Relaxed structures from a DFT study of randomly placed Ag atoms on W sites in W (Im-3m); 3.0 per 100 lattice sites

They can include metastable forms, forms that only their symmetry keeps from distorting, and reference structures, such as a clean host or a free molecule. Many lattices were held, and may come from another functional. Learned potentials proposed many of the starting structures, and made any amorphous part.

A periodic cell (6 Ag and 194 W atoms), relaxed in PBEsol with the lattice free:
200
Lattice="-3.1449 -6.2906 -12.5802 3.1458 -12.5756 6.2871 -14.1519 -1.5704 4.7164" pbc="T T T"
W -4.729 -7.859 -11.002
W -6.288 -9.435 -9.443
W -3.14 -9.436 -9.432
W -6.286 -6.291 -9.435
W -3.142 -6.29 -9.437
W -1.572 -14.149 -7.862
W -4.709 -11.008 -7.863
W -1.572 -11.005 -7.874
W -7.851 -7.859 -7.863
W -4.71 -7.858 -7.87
W -1.573 -7.862 -7.861
W -10.982 -7.833 -7.859
W -4.716 -4.717 -7.862
W -7.85 -11.01 -7.829
W -14.169 -7.828 -7.849
W -6.295 -15.729 -6.284
W -3.151 -15.725 -6.291
W -12.583 -12.573 -6.285
W -9.452 -12.609 -6.312
W -6.259 -12.61 -6.314
W -3.135 -12.578 -6.292
W -15.724 -9.431 -6.288
W -12.577 -9.416 -6.318
W -9.457 -9.404 -6.303
W -6.26 -9.406 -6.319
W -3.139 -9.435 -6.292
W -12.575 -6.256 -6.278
W -9.424 -6.284 -6.282
W -6.288 -6.285 -6.289
W -3.146 -6.29 -6.287
W -7.862 -17.313 -4.734
W -4.719 -17.294 -4.716
W -1.573 -17.294 -4.72
W -4.713 -14.153 -4.722
W -14.157 -14.144 -4.716
W -11.014 -14.147 -4.729
W -7.863 -14.135 -4.724
W -1.562 -14.149 -4.719
W -14.142 -11.002 -4.714
W -10.978 -11.004 -4.716
Ag -7.861 -11.005 -4.726
W -4.745 -11.004 -4.711
W -1.582 -11.007 -4.722
W -14.15 -7.867 -4.719
W -11.012 -7.862 -4.725
W -7.863 -7.885 -4.718
W -4.713 -7.857 -4.72
W -1.576 -7.868 -4.722
W -7.854 -4.711 -4.72
W -4.716 -4.716 -4.718
W -1.576 -4.718 -4.725
W -12.582 -15.72 -3.152
W -12.59 -12.572 -3.152
W -3.144 -12.576 -3.153
W -12.584 -9.434 -3.159
W -3.137 -9.431 -3.152
W -9.468 -18.851 -3.122
W -6.263 -18.855 -3.121
W -9.434 -15.726 -3.118
W -6.287 -15.721 -3.148
W -3.146 -15.722 -3.147
W -0.008 -15.721 -3.147
W -9.456 -12.602 -3.123
W -6.258 -12.593 -3.131
W -0.008 -12.579 -3.149
W -9.457 -9.405 -3.117
W -6.257 -9.414 -3.128
W -15.73 -6.293 -3.145
W -12.579 -6.293 -3.132
W -9.43 -6.287 -3.144
W -6.287 -6.286 -3.143
W -3.148 -6.291 -3.146
W -6.293 -3.15 -3.147
W -3.152 -3.145 -3.143
W -14.164 -17.292 -1.576
W -11.042 -17.306 -1.593
W -7.841 -17.308 -1.604
W -4.704 -17.288 -1.569
W -4.707 -14.158 -1.572
W -1.567 -14.154 -1.581
W -14.156 -14.148 -1.574
W -11.042 -14.128 -1.597
W -7.843 -14.126 -1.599
W -14.15 -11.004 -1.574
W -11.01 -10.996 -1.571
W -7.865 -10.998 -1.612
W -1.569 -11.006 -1.577
W -14.153 -7.859 -1.58
W -11.014 -7.852 -1.579
W -7.869 -7.853 -1.574
W -4.712 -7.855 -1.575
W -1.57 -7.858 -1.578
W -14.156 -4.716 -1.574
W -11.015 -4.718 -1.585
W -7.868 -4.718 -1.587
W -4.702 -4.721 -1.575
W -1.537 -4.715 -1.575
W -1.566 -1.571 -1.569
W -4.715 -11.005 -1.542
W -12.587 -18.863 0.002
W -12.556 -15.719 -0.002
Ag -9.435 -15.716 -0.001
W -6.315 -15.724 -0.002
W -3.149 -15.724 0.001
W -0.001 -15.721 -0.002
W -12.583 -12.572 -0.001
W -9.437 -12.606 0.003
W -6.311 -12.598 -0.027
W -3.116 -12.603 -0.03
W 0.007 -12.577 -0.002
W -9.433 -9.452 0
W -12.577 -9.436 -0.009
W -6.314 -9.409 -0.025
W -3.114 -9.405 -0.031
W 0.004 -9.438 0
W -12.586 -6.292 0.025
W -9.427 -6.301 -0.008
W -6.281 -6.29 -0.006
W -3.146 -6.281 -0.001
W -0.025 -6.317 0.021
W -9.454 -3.164 -0.017
W -6.271 -3.171 -0.017
W -3.147 -3.145 0.002
W -0.026 -3.114 0.023
W -14.18 -7.883 1.545
W -10.979 -7.891 1.539
W -14.184 -4.687 1.544
W -11.002 -4.704 1.492
W -7.826 -4.734 1.537
W -11.037 -17.318 1.594
W -7.833 -17.319 1.59
W -1.57 -14.151 1.568
W -11.039 -14.123 1.596
W -7.839 -14.124 1.597
W -4.712 -14.117 1.578
W 1.565 -14.141 1.567
W -14.148 -11.01 1.57
W -10.996 -11.005 1.568
W -7.836 -10.998 1.56
Ag -4.711 -11 1.569
W -1.603 -11.004 1.572
W 1.558 -11.004 1.569
W -7.86 -7.855 1.57
W -4.715 -7.891 1.571
W -1.573 -7.863 1.575
W -4.705 -4.73 1.583
W -1.574 -4.716 1.573
Ag -7.87 -1.575 1.586
W -4.741 -1.575 1.573
W -12.582 -15.717 3.144
W -9.431 -15.721 3.112
W -6.282 -15.721 3.146
W -12.584 -12.559 3.146
W -9.439 -12.572 3.144
W 0.004 -12.576 3.146
W -12.58 -9.399 3.143
W -9.44 -9.424 3.14
W 0.011 -9.434 3.14
Ag -12.571 -6.281 3.139
W -9.465 -6.258 3.144
W -6.297 -6.293 3.136
W -3.148 -6.282 3.138
W -0.003 -6.29 3.148
W -12.55 -3.174 3.141
Ag -9.431 -3.141 3.135
W -6.307 -12.597 3.17
W -3.12 -12.604 3.171
W -6.313 -9.408 3.176
W -3.116 -9.408 3.175
W -6.275 -3.173 3.17
W -7.872 -14.155 4.714
W -4.719 -14.153 4.745
W -1.567 -14.156 4.719
W -11.006 -14.149 4.72
W -11.012 -11.01 4.71
W -7.875 -10.997 4.708
W -4.721 -11.003 4.687
W -1.566 -11.002 4.718
W 1.57 -11.005 4.712
W -10.978 -7.884 4.74
W -7.867 -7.86 4.71
W -4.718 -7.86 4.715
W -1.561 -7.861 4.715
W -7.829 -4.735 4.729
W -11.002 -4.709 4.78
W -9.443 -15.715 6.269
W -9.446 -12.569 6.283
W -6.318 -12.556 6.275
W -3.121 -12.557 6.275
W 0.004 -12.58 6.289
W 3.143 -12.572 6.285
W -12.578 -9.435 6.292
W -9.427 -9.434 6.291
W -6.287 -9.434 6.307
W -12.586 -6.291 6.26
W -7.882 -14.112 7.831
W -11.008 -14.143 7.86
W -11.007 -11 7.858
W -7.862 -10.991 7.86
W -9.45 -12.586 9.424

A periodic cell (6 Ag and 194 W atoms), relaxed in PBEsol with the lattice free:
200
Lattice="-0.0005 -6.2821 -12.5791 -12.5836 -6.2885 3.1475 -6.291 12.5754 -6.2954" pbc="T T T"
W -6.29 6.294 -18.849
W -7.892 4.695 -17.33
W -12.585 0.014 -15.725
W -6.308 0.05 -15.745
W -9.439 3.144 -15.729
W -12.585 3.151 -15.73
W -6.288 3.186 -15.73
Ag -6.291 6.292 -15.723
W -17.277 -1.59 -14.176
W -14.147 -1.565 -14.156
W -10.991 -1.564 -14.154
W -7.835 -1.568 -14.158
Ag -4.72 -1.563 -14.159
W -4.72 1.548 -14.156
W -17.275 1.6 -14.18
W -14.151 1.579 -14.157
W -11.006 1.574 -14.161
W -11.019 4.719 -14.158
W -7.868 1.574 -14.146
W -7.894 4.693 -14.135
W -6.317 -3.162 -12.552
W -3.121 -3.161 -12.56
W -15.728 -3.135 -12.574
W -12.59 -3.141 -12.578
W -9.442 -3.14 -12.563
W -15.762 0.003 -12.587
W -12.601 0.01 -12.589
W -9.443 0.007 -12.586
W -6.308 0.036 -12.563
W -3.122 0.033 -12.551
W -15.726 3.148 -12.587
W -12.583 3.146 -12.587
W -9.441 3.142 -12.578
W -6.293 3.149 -12.584
W -9.44 6.29 -12.583
W -6.29 6.293 -12.614
W -14.181 -7.855 -11.001
W -11.022 -7.863 -11.003
W -7.868 -7.863 -11.005
W -4.726 -7.852 -11.005
W -14.159 -4.711 -11.017
W -11.039 -4.737 -11.032
W -7.846 -4.741 -11.024
W -4.721 -4.708 -11.005
W -1.597 -4.689 -11.029
W -17.281 -1.601 -10.98
W -14.158 -1.572 -11.013
W -11.037 -1.552 -11.038
W -4.71 -1.567 -11.037
W -7.841 -1.538 -11.033
W -17.272 1.603 -10.983
W -14.15 1.573 -11.002
W -11.012 1.585 -11.022
W -7.871 1.587 -10.98
W -4.723 1.582 -11.007
W -14.158 4.717 -11.014
W -11.013 4.726 -11.018
W -7.868 4.725 -11.017
W -4.721 4.72 -11.014
W -7.864 7.862 -11.005
W -9.476 -0.047 -9.459
W -6.269 -0.015 -9.45
W -9.472 3.17 -9.451
W -6.274 3.176 -9.453
W -6.292 6.298 -9.454
W -12.576 -9.424 -9.434
W -9.431 -9.414 -9.44
W -12.581 -6.284 -9.433
W -9.436 -6.255 -9.434
W -6.278 -6.287 -9.435
W -3.117 -6.282 -9.436
W -15.716 -3.139 -9.429
W -12.558 -3.141 -9.431
Ag -9.429 -3.138 -9.432
W -6.325 -3.142 -9.426
W -3.161 -3.136 -9.429
W -15.724 0.005 -9.442
W -12.593 -0.001 -9.449
W -3.145 0.003 -9.425
W -12.596 3.142 -9.448
W -3.144 3.14 -9.437
W -15.731 3.151 -9.44
W -12.587 6.294 -9.444
W -9.432 6.299 -9.441
W -6.294 9.436 -9.44
W -14.152 -7.853 -7.86
W -11.011 -7.855 -7.862
W -7.87 -7.859 -7.862
W -14.159 -4.709 -7.854
W -4.722 -4.712 -7.865
W -14.165 -1.57 -7.866
W -4.713 -1.569 -7.872
W -1.574 -1.561 -7.865
W -17.304 1.575 -7.864
W -11.029 1.552 -7.9
Ag -7.882 1.58 -7.863
W -4.744 1.574 -7.864
W -17.307 4.72 -7.872
W -14.159 4.719 -7.87
W -11.019 4.738 -7.902
W -7.837 4.736 -7.892
W -11.009 7.861 -7.87
W -7.855 7.863 -7.866
W -11.036 -4.738 -7.837
W -7.843 -4.734 -7.834
W -1.599 -4.682 -7.833
W -11.043 -1.555 -7.836
W -7.835 -1.513 -7.831
W -14.158 1.572 -7.839
W -4.708 4.718 -7.849
W -12.586 -9.457 -6.286
W -12.591 -6.299 -6.286
W -9.442 -6.29 -6.286
W -6.292 -6.289 -6.287
W -12.584 -3.149 -6.283
W -9.436 -3.146 -6.316
W -6.291 -3.143 -6.284
W -3.15 -3.135 -6.288
W -0.001 -3.141 -6.287
W -15.76 -0.021 -6.317
W -12.572 -0.025 -6.317
W -9.465 -0.017 -6.256
W -6.271 -0.006 -6.255
W -3.145 0.003 -6.285
Ag -9.432 3.132 -6.297
W -3.147 3.141 -6.297
W -15.742 3.172 -6.321
W -12.522 3.176 -6.323
W -6.281 3.17 -6.263
W -15.729 6.292 -6.292
W -12.585 6.294 -6.295
W -9.438 6.264 -6.29
W -6.291 6.297 -6.298
W -9.442 9.419 -6.301
W -6.295 9.432 -6.296
W -11.011 -7.849 -4.717
W -14.163 -4.704 -4.716
W -11.011 -4.713 -4.712
W -7.867 -4.715 -4.713
W -4.719 -4.711 -4.719
W -11.014 -1.583 -4.705
W -7.87 -1.58 -4.709
W -4.717 -1.575 -4.712
W -1.572 -1.571 -4.721
W -14.152 -1.545 -4.722
W -11.058 1.533 -4.699
W -7.848 1.54 -4.71
W -17.275 1.574 -4.718
Ag -14.152 1.581 -4.72
W -4.708 1.575 -4.717
W -17.302 4.715 -4.726
W -14.157 4.685 -4.723
W -11.028 4.741 -4.7
W -7.836 4.726 -4.706
W -4.717 4.718 -4.679
W -14.154 7.846 -4.722
W -11.007 7.862 -4.726
W -7.866 7.86 -4.726
W -4.719 7.857 -4.722
W -9.441 -3.144 -3.154
W -9.436 3.144 -3.162
W -6.311 3.115 -3.154
W -3.119 3.119 -3.175
W -15.726 6.292 -3.153
W -12.584 -6.29 -3.147
W -9.435 -6.285 -3.141
W -12.587 -3.152 -3.14
W -6.295 -3.147 -3.144
W -3.148 -3.142 -3.143
W -15.748 -0.025 -3.127
W -12.568 -0.032 -3.116
W -9.428 -0.002 -3.134
W -6.282 -0.01 -3.137
W -3.142 -0.005 -3.142
W -15.751 3.167 -3.126
W -12.55 3.168 -3.121
W -9.438 6.287 -3.147
W -14.147 -4.723 -1.577
W -11.01 -4.717 -1.57
W -7.865 -4.714 -1.567
W -14.154 -1.577 -1.569
W -11.003 -1.578 -1.561
W -7.863 -1.571 -1.568
W -4.714 -1.57 -1.568
W -1.572 -1.57 -1.578
W -14.15 1.581 -1.602
W -11.006 1.572 -1.57
W -7.869 1.57 -1.58
W -4.721 1.593 -1.57
W -1.572 1.57 -1.576
W -12.584 -6.286 0.012
W -12.577 -3.144 0.002
W -9.431 -3.144 0.002
W -6.287 -3.146 0
W -15.7 0.026 -0.014
W -12.582 -0.007 0.001
W -9.436 0 0.001
W -6.287 -0.011 0
W -3.147 -0.007 0
W -11.009 -4.719 1.57

A periodic cell (6 Ag and 194 W atoms), relaxed in PBEsol with the lattice free:
200
Lattice="0.0014 12.5785 6.2909 -0.0015 6.2891 -12.5816 -15.7248 -0.0007 -0.0021" pbc="T T T"
W -12.579 6.291 -12.577
W -9.44 6.288 -12.578
W -14.157 7.863 -11.011
W -11.008 7.858 -11.007
W -7.862 7.86 -11.006
W -4.715 7.87 -11.004
W -1.576 7.878 -11.001
W -15.724 6.292 -9.441
W -12.584 6.294 -9.441
W -9.437 6.288 -9.44
W -6.289 6.287 -9.444
W -3.146 6.254 -9.438
W -12.584 9.433 -9.439
W -9.436 9.431 -9.438
W -6.289 9.432 -9.438
W -3.146 9.418 -9.448
W -0.002 9.429 -9.437
W -15.696 12.554 -9.412
W -9.437 12.572 -9.437
W -6.3 12.578 -9.43
W -3.177 12.553 -9.411
W -14.155 4.715 -7.865
W -11.036 4.74 -7.891
W -7.84 4.732 -7.89
W -14.151 7.862 -7.866
W -11.008 7.862 -7.863
W -7.866 7.863 -7.864
W -4.721 7.864 -7.862
W -1.573 7.865 -7.864
W -14.147 11 -7.861
W -11.006 11.005 -7.861
W -7.864 11.003 -7.869
W -4.722 10.999 -7.864
W -1.576 11.005 -7.857
W -14.155 14.145 -7.856
W -11.006 14.148 -7.862
W -7.857 14.145 -7.866
W -4.72 14.146 -7.876
W -1.575 14.149 -7.899
W -4.739 4.744 -7.842
W -1.548 4.742 -7.844
W -15.712 3.147 -6.291
Ag -9.452 3.146 -6.279
W -6.321 3.148 -6.286
W -12.552 3.151 -6.294
W -3.144 3.155 -6.285
W -15.714 6.3 -6.296
W -12.583 6.295 -6.291
W -9.438 6.26 -6.293
W -6.298 6.3 -6.292
W -3.145 6.296 -6.293
W -15.723 9.433 -6.296
W -12.577 9.432 -6.293
W -9.442 9.419 -6.301
W -6.294 9.426 -6.294
W -3.139 9.428 -6.302
W -15.722 12.571 -6.292
W -12.581 12.578 -6.296
W -9.44 12.577 -6.298
W -6.296 12.57 -6.271
W -3.142 12.578 -6.295
W -15.719 15.72 -6.294
W -12.58 15.723 -6.289
W -9.441 15.727 -6.282
W -6.292 15.722 -6.3
W -3.137 15.728 -6.264
W -4.714 14.144 -4.79
W -1.54 14.121 -4.757
W -14.153 4.714 -4.721
W -11.04 4.737 -4.691
W -7.846 4.735 -4.696
W -4.741 4.736 -4.737
W -1.544 4.744 -4.738
W -14.152 7.86 -4.719
W -11.007 7.867 -4.722
W -7.863 7.857 -4.719
W -4.717 7.855 -4.719
W -1.576 7.865 -4.709
W -14.154 11.005 -4.72
W -11.014 11.008 -4.71
W -7.887 10.976 -4.745
W -4.691 10.973 -4.747
W -1.568 11.003 -4.718
W -14.145 14.149 -4.718
W -11.013 14.151 -4.723
W -7.895 14.177 -4.744
W -14.142 17.293 -4.718
W -11.006 17.295 -4.734
W -7.868 17.296 -4.722
W -4.742 17.325 -4.746
W -1.544 17.323 -4.744
W -9.425 3.152 -3.175
W 0.001 6.293 -3.153
W -12.581 9.436 -3.15
W -9.438 9.432 -3.153
W -3.142 9.433 -3.152
W 0 9.435 -3.151
W -12.575 12.573 -3.162
W -9.403 12.574 -3.159
Ag -6.283 12.579 -3.154
W -12.59 15.722 -3.151
W -6.25 15.694 -3.154
Ag -3.149 15.717 -3.155
W -6.259 3.146 -3.145
Ag -3.14 3.145 -3.143
W -0.03 3.148 -3.145
W -12.591 3.151 -3.146
W -12.585 6.298 -3.139
W -9.436 6.296 -3.141
W -6.288 6.306 -3.142
W -3.146 6.261 -3.149
W -6.288 9.463 -3.143
W -3.172 12.608 -3.144
W -0.005 12.574 -3.142
W -9.429 15.724 -3.118
W -0.035 15.721 -3.146
W -14.15 1.58 -1.57
W -11.006 1.575 -1.563
W -7.865 1.58 -1.564
W -14.142 4.711 -1.58
W -11.008 4.714 -1.566
W -7.871 4.714 -1.571
W -4.75 4.734 -1.554
W -7.859 7.85 -1.578
W -14.156 7.857 -1.58
W -11.007 7.855 -1.578
W -4.717 7.861 -1.576
W -14.149 11.013 -1.583
W -7.89 10.976 -1.553
W -4.692 10.982 -1.554
W -1.571 11.005 -1.575
W -11.034 14.127 -1.605
W -14.155 14.157 -1.581
W -7.861 14.155 -1.576
W -4.744 1.546 -1.548
W -1.546 1.548 -1.545
W -1.545 4.741 -1.548
W -1.574 7.865 -1.548
W -11.012 11.001 -1.544
W -1.544 14.126 -1.549
W -4.72 14.152 -1.508
W -6.304 0.001 -0.002
W -3.142 -0.001 -0.003
W -12.578 3.145 -0.002
W -9.436 3.144 -0.011
W -6.292 3.147 0.004
W -3.147 3.138 -0.027
W 0.001 3.142 0.006
W -15.693 6.272 -0.019
W -12.574 6.286 0.002
W -9.437 6.283 0.002
W -6.301 6.296 0.006
W -3.17 6.266 -0.022
W -12.595 9.408 -0.022
W -9.415 9.408 -0.021
W -6.29 9.432 0.003
W -15.702 9.457 -0.026
W -3.167 9.452 -0.019
W -15.721 12.573 -0.001
W -12.612 12.602 -0.028
W -9.409 12.643 -0.027
W -6.289 12.562 -0.031
W -3.143 12.58 0.004
W -14.149 4.715 1.57
W -11.007 4.726 1.576
W -7.863 4.716 1.572
W -4.721 4.715 1.577
W -1.571 4.746 1.58
W -14.182 7.861 1.573
W -11.015 7.889 1.572
W -7.853 7.857 1.572
W -4.69 7.862 1.568
Ag -1.571 7.856 1.581
W -14.12 11.009 1.571
Ag -10.998 11.017 1.565
W -7.896 11.001 1.578
W -4.728 11.006 1.576
W -1.566 10.971 1.57
W -11.042 14.097 1.605
W -7.833 14.13 1.595
W -4.732 14.13 1.559
W -1.546 14.113 1.553
W -14.157 14.153 1.567
W -12.57 6.285 3.142
W -6.29 9.434 3.145
W -6.281 12.568 3.141
W -3.141 12.615 3.146
W -0.002 12.581 3.145
W -12.6 9.412 3.166
W -9.408 9.408 3.17
W -15.705 9.461 3.167
W -3.168 9.469 3.181
W -12.606 12.596 3.175
W -9.409 12.604 3.177
W -14.151 11.01 4.725
W -11.005 11.009 4.69
W -7.859 11.005 4.721
W -4.717 11.003 4.718
W -1.572 11.005 4.714
W -15.712 12.576 6.288
